| Crystal | Symmetry | System | Method | Remark | Result |
|---|---|---|---|---|---|
| clean α-Al2O3(0001) slab | - | C atom (in CH3; bonded to 3 H, and to Al of the surface) of reacted SiMe3(OMe) (split into C3H9OSi (on Al and O) and CH3 (on Al)), θ = 0.73 nm⁻² | r2SCAN+rVV10 | other products may be lower | shortest bond length C-H 1.09 Å; longest bond length C-H 1.10 Å; bond length C-Al (to the surface) 1.97 Å; height above the adsorbate-free surface's top heavy atom 2.6 Å |
| a (001) superlattice of rutile TiO2 and ZrO2 | - | 3 and 3 cation planes in turn, stress-free, space group Amm2, the ideal rutile cell's axes a ≤ b, single domain at 0 K and fixed strain | LDA | the same calculation in r2SCAN+rVV10 missed its lab check; the cell is polar, so this may be a frozen ferroelectric's response; undoped rutile TiO2 comes out much too soft | mean static permittivity 110; static permittivity normal to the layers 69.8; static permittivity along a 130; static permittivity along b 130; static permittivity along c 69.8 |
| elementary step Mo(NH3)(CO)* → Mo(CO)* + NH3* on the Mo/N termination of β-Mo2N(001) | - | - | rev-vdW-DF2 | this method puts whole depositions too far uphill; the program warned about an electronic state | reaction energy (each species adsorbed separately) 0.18 eV |
| 4H-SiC | - | Vac_C-Vac_C, 4H polytype, charge -1, spin 1/2, on the quasi-cubic site of C and the quasi-cubic site of C, about C1 symmetry, nucleus: Si with 4 C at 1.88 to 1.89 Å, 3.05 Å from the atom with the most spin | HSE06 | the isotropic part lacks core polarization | isotropic ²⁹Si hyperfine coupling a -26.7 MHz; axial ²⁹Si hyperfine coupling b (A∥ = a + 2b) -2.32 MHz |
| Mo(CH2CHCH2)(CO)2* → Mo(CO)2* + CH2CHCH2* on Mo(321) | - | - | rev-vdW-DF2 | the barrier may be far too high, as the path may not begin at the reactant's lowest pose; DFT didn't follow the whole path | Mo-C distance in the transition state (breaking bond) 3.29 Å; magnitude of the transition state's imaginary frequency (rigid slab) 109 cm-1; net Bader charge on the adsorbate in the transition state -3.03 e; zero-point correction to the forward barrier -0.05 eV |
| β-Si3N4 | No. 176 | point defect Os_Si, total magnetic moment 2 μB for q = -4 and 1 μB for q = -5, metastable configuration at q = -4 | HISS | one charge is never the lowest (negative U); an unsure charge correction; this method missed its lab check | transition level above valence band (-4/-5) 4.80 eV; transition level below conduction band (-4/-5) 1.82 eV |
| the reaction H2* → 2 H* on Ir(111) precovered with 1.2 (MeCp) per nm² | - | 1.61 nm² cell | RPBE//rev-vdW-DF2 | not checked against measurements | reaction energy (each species adsorbed separately) -0.56 eV |
| gas-phase diatomic SiCl dissociating to Si + Cl | - | - | ωB97M-V//ωB97X-D3(BJ) | not checked against measurements | bond dissociation energy at 0 K 4.47 eV |
| gaseous MoCl5(SMe) | - | name: pentachloro(methanethiolato)molybdenum | B2GP-PLYP-D3(BJ)//ωB97X-D3(BJ) | not checked against measurements | vertical ionization energy 8.43 eV; adiabatic ionization energy (the cation is rearranged) 7.80 eV; vertical electron affinity 3.14 eV |
| gaseous CuC9H19N2O in the saturated vapor over solid Cu2(C9H19N2O)2 (C9H19N2O has SMILES CCOC(=NC(C)C)[N-]C(C)C) | - | molecular crystal, space group P21/c, 2 formula units per primitive cell | PBE0-D4//rev-vdW-DF2 | the same calculation in rev-vdW-DF2 missed its lab check on differences between like compounds; melting and decomposition are ignored; this method overstates metal-organics' vapor pressures, on average over tenfold; a very soft mode may overstate the entropy and pressure | mole fraction (at the temperature where the vapor pressure is 1 Torr) 1.8e-25 |
| elementary step Ta((CH3)3CNH)(NH3)* → Ta(NH3)* + (CH3)3CNH* over ε-TaN(10-11) with N termination | - | - | RPBE//rev-vdW-DF2 | this method puts whole depositions too far uphill | reaction energy (each species adsorbed separately) -0.05 eV |
| amorphous TiO2 with 4.1 OH/nm² | - | reaction C5H7O2* + H* → Hacac at a full inhibitor layer of acetylacetone (enol) (bound by Hacac + OH* → C5H7O2* + H2O; 2.0 per nm²), 1.46 nm² supercell | transition-state theory on ωB97M-V//r2SCAN+rVV10 | r2SCAN+rVV10 missed its lab check on layers' densities and losses; a higher saddle may lie on the way; one patch of a glass that a learned potential made; the loss may only thin the layer | log10 of the net rate per site in s⁻¹, ignoring competing reactions (150 °C) -4.1; log10 of the net rate per site in s⁻¹, ignoring competing reactions (250 °C) 0.2; log10 of the net rate per site in s⁻¹, ignoring competing reactions (350 °C) 3.1; log10 of the net rate per site in s⁻¹, ignoring competing reactions (450 °C) 5.2 |
| gas-phase reaction GeMe4 + H2S → GeMe3(SH) + CH4 | - | - | ωB97M-V//PBE0-D3(BJ) | not checked against measurements | reaction enthalpy at 298 K -68.4 kJ/mol; Gibbs energy of reaction at 298 K and 1 bar -71 kJ/mol; Gibbs energy of reaction at 500 K and 1 bar -73 kJ/mol; Gibbs energy of reaction at 700 K and 1 bar -74 kJ/mol |
| ferroelectric orthorhombic HfO2 | - | point defect P_O, Wyckoff 4a site, coordinated by 3 Hf and 1 O, mean neighbour distance 2.21 Å | r2SCAN with HSE06 band edges | a charge may not be stable; the host's gap may be too narrow; this method missed its lab check | transition level above valence band (+1/0) 3.19 eV; transition level below conduction band (+1/0) 2.89 eV; transition level above valence band (0/-1) 3.27 eV; transition level below conduction band (0/-1) 2.82 eV |
| a-InGaZnO (In:Ga:Zn = 3:2:1) | - | Ga atom (bonded to 4 O at 1.85 to 1.90 Å), undefected host, quenched structure no. 2 | r2SCAN | such values missed their lab check; a learned potential made the glass | quadrupole coupling C_Q of ⁷¹Ga 10.7 MHz; field-gradient asymmetry η 0.53 |
| gas-phase dissociation Si(CH2SiMe3)Cl3 → SiCl3 + CH2SiMe3 | - | - | PBE0-D3(BJ)//ωB97X-D3(BJ) | not checked against measurements | bond dissociation energy at 0 K 3.93 eV |